tetragonal HfSiO₄ (hafnium silicate) in I4₁/amd, F-for-O substitution complexed with an O vacancy, charge -2, spin 1/2, about Cs symmetry, nucleus: Si with 4 O at 1.64 to 1.70 Å, 2.74 Å from the atom with the most spin | HSE06 | net spin on the atom (in its Voronoi cell): -0.010 electrons | net s spin on the atom (in its PAW sphere): -0.001 electrons | net p spin on the atom (in its PAW sphere): -0.003 electrons | net d spin on the atom (in its PAW sphere): -0.002 electrons
4H-silicon carbide, C antisite on the Si site complexed with a P-for-Si substitution, 4H polytype, charge 0, spin 1/2, on the quasi-cubic site of Si and the quasi-cubic site of Si, about C1 symmetry, nucleus: Si with 4 C at 1.88 to 1.90 Å, 2.68 Å from the atom with the most spin | DD-PBE0 on HSE06 geometries (remark: this charge is never the stable one) | net spin on the atom (in its Voronoi cell): 0.033 electrons
HfO2 in Pca21, C on O's site next to C on O's site, charge +1, spin 1/2, on the O site with 4 Hf at a mean 2.18 Å and the O site with 4 Hf at a mean 2.18 Å, about C1 symmetry, nucleus: Hf with 6 O at 1.97 to 2.48 Å and 2 C at 2.27 to 2.29 Å, 2.27 Å from the atom with the most spin | DD-PBE0 on HSE06 geometries (remark: the electron may be partly the host's own) | net spin on the atom (in its Voronoi cell): 0.100 electrons
diamond cubic silicon, B at a substitutional site complexed with Te at a substitutional site, charge 0, spin 1/2, about Cs symmetry, nucleus: Si with 4 Si at 2.36 Å, 5.8 Å from the atom with the most spin, mean of 2 alike | r²SCAN on HSE06 geometries (remark: the cell is far too small for this state; sensitive to the k-mesh) | net spin on the atom (in its Voronoi cell): 0.006 electrons
cubic yttrium oxide, Al-for-Y substitution complexed with a Si-for-Y substitution, charge 0, spin 1/2, on the Y site with 6 O at a mean 2.28 Å and the Y site with 6 O at a mean 2.28 Å, about C1 symmetry, nucleus: Si with 4 O at 1.66 to 1.69 Å, part of the defect, 3.81 Å from the atom with the most spin | PBEsol on HSE06 geometries (remark: this charge is never the stable one) | net spin on the atom (in its Voronoi cell): 0.005 electrons
HfZrO₄ (HZO) in Pc, Mn-for-Hf substitution, polar orthorhombic phase, Hf and Zr in alternate (001) planes, charge -2, spin 5/2, about C1 symmetry, nucleus: Hf with 7 O at 2.05 to 2.28 Å, 3.69 Å from the atom with the most spin | PBEsol on HSE06 geometries | net spin on the atom (in its Voronoi cell): 0.009 electrons
sinoite (disilicon dinitride oxide), B-for-Si substitution complexed with a F-for-O substitution, charge -1, spin 1/2, about C1 symmetry, nucleus: Si with 1 F at 1.69 Å and 3 N at 1.79 to 1.91 Å, with the most spin | HSE06 (remark: this charge is never the stable one) | net spin on the atom (in its Voronoi cell): 0.548 electrons | net s spin on the atom (in its PAW sphere): 0.108 electrons | net p spin on the atom (in its PAW sphere): 0.124 electrons | net d spin on the atom (in its PAW sphere): 0.020 electrons
wurtzite aluminum nitride, vanadium-for-Al substitution, charge 0, spin 1, about C3v symmetry, nucleus: V with 4 N at 1.96 to 2.01 Å, part of the defect and with the most spin | r²SCAN on HSE06 geometries | net spin on the atom (in its Voronoi cell): 1.825 electrons
α-alumina in R-3c, Mg-for-Al substitution complexed with a Zr-for-Al substitution, charge -1, spin 1/2, about C1 symmetry, nucleus: Zr with 6 O at 1.97 to 2.21 Å, part of the defect and with the most spin | HSE06 | net spin on the atom (in its Voronoi cell): 0.702 electrons | net s spin on the atom (in its PAW sphere): 0.061 electrons | net p spin on the atom (in its PAW sphere): -0.002 electrons | net d spin on the atom (in its PAW sphere): 0.556 electrons | net f spin on the atom (in its PAW sphere): 0.001 electrons